- (2,4-dimethylpentadienyl)(ethylcyclopentadienyl)ruthenium adsorbed on amorphous SiO2 with 4.1 OH per nm², intact molecule, surface coverage 0.69 nm^-2: RPBE-D3//r2SCAN+rVV10 (remark: the same calculation in r2SCAN+rVV10 missed its lab check; one small patch, and a learned potential made the glass; the surface is metastable, as it has a lower form) energy of adsorption, negative when adsorption is favorable -1.24 eV
- bare (111)-oriented copper surface, F atom (bonded to Al) of intact adsorbed AlF3, at a coverage of 1.14/nm²: PBEsol ΔSCF on r2SCAN+rVV10 geometries (remark: not checked against measurements) F 1s XPS chemical shift referenced to F bonded to Al in the free AlF3 molecule after addition of the adsorbate-free surface's work function -4.04 eV
- amorphous Al2O3 with 7.2 F per nm², ligand transfer F* + Si(CH3)4 → CH3* + SiF(CH3)3, which hands CH3 to a top Al atom (originally bonded to 2 O and 2 F), 1.11 nm² cell: RPBE//r2SCAN+rVV10 (remark: not checked against measurements; one patch of a glass that a learned potential made; the surface is metastable, as it has a lower form) pre-reaction adsorption energy, negative for a bound state 0.45 eV, energy of reaction from the isolated reactants to the adsorbed products, without desorption 0.66 eV, reaction energy with the surface in its lowest-energy configuration found, separated reactants to separated products 0.26 eV
- amorphous MgAl2O4, reaction Mg-O + H2O → Mg-OH + H-O of one molecule with one Mg-O bond, at one 2.05 Å bond picked as typical, with the attacked Mg bonded to 5 O, and the leaving O to 3 Al and 1 Mg at angles of 96°, 111° and 114° to the bond, at the transition state: r2SCAN+rVV10 (remark: a learned potential made the glass; other bonds change too; the attacked bond doesn't fully break) Bader atomic charge Q of the attacked magnesium centre 1.68 e, AIM charge on the departing oxygen atom -1.59 e, Bader charge on the O atom of the molecule -1.44 e, AIM charge on the hydrogen atom being transferred 0.63 e